r²SCAN predicts that Ni3RhSe4 in P-43m has a Se quadrupolar asymmetry parameter ηQ of 0.00.